DFT (r2SCAN) gives Sr₃Os₂O₉ [No. 166] a modulus of elasticity in shear of 57 GPa and an elastic modulus (E) of 149 GPa. DFT (r2SCAN) gives CrPtAl [No. 194] a modulus of elasticity in shear of 62 GPa and an elastic modulus (E) of 166 GPa. DFT (r2SCAN) gives Ca₂SF₂ [No. 164] a modulus of elasticity in shear of 43 GPa and an elastic modulus (E) of 108 GPa. r2SCAN+rVV10 predicts that PbSe₂ [No. 140] has a modulus of elasticity in shear of 22 GPa and an elastic modulus (E) of 59 GPa. DFT (r2SCAN) predicts that ScNb₃C₄ [No. 65] has a modulus of elasticity in shear of 204 GPa and an elastic modulus (E) of 492 GPa. DFT (r2SCAN) gives Nb2CuAl3 [P4332] a modulus of elasticity in shear of 124 GPa and an elastic modulus (E) of 297 GPa. r2SCAN+rVV10 predicts that AgSbSe₂ [No. 166] has a modulus of elasticity in shear of 24 GPa and an elastic modulus (E) of 64 GPa. r2SCAN+rVV10 predicts that Sc₂MgHg [No. 225] has a modulus of elasticity in shear of 38 GPa and an elastic modulus (E) of 96 GPa. r2SCAN+U predicts that Bi2FeO6 [P321] has a modulus of elasticity in shear of 61 GPa and an elastic modulus (E) of 161 GPa. DFT (LDA) gives Bi₄Te₂Se [No. 166] a modulus of elasticity in shear of 25 GPa and an elastic modulus (E) of 64 GPa. r2SCAN+rVV10 predicts that Cs2Cu2ZrSe4 [C222] has a modulus of elasticity in shear of 20 GPa and an elastic modulus (E) of 50 GPa. DFT (r2SCAN) gives zinc blende BAs a modulus of elasticity in shear of 137 GPa and an elastic modulus (E) of 310 GPa. In experiments on it, the shear modulus is 128 GPa (zincblende, single crystal, averaged) and the Young's modulus is 388 GPa (cubic, single crystal). DFT (r2SCAN) predicts that ZrFeSi [No. 62] has a modulus of elasticity in shear of 97 GPa and an elastic modulus (E) of 240 GPa. DFT (r2SCAN) predicts that K₃Ag(SCN)₄ [No. 14] has a modulus of elasticity in shear of 7 GPa and an elastic modulus (E) of 17 GPa. DFT (r2SCAN) predicts that Cs2In6Ge3Te14 [P-3m1] has a modulus of elasticity in shear of 8 GPa and an elastic modulus (E) of 21 GPa. DFT (r2SCAN) gives MgSbF₅ [No. 14] a modulus of elasticity in shear of 29 GPa and an elastic modulus (E) of 73 GPa.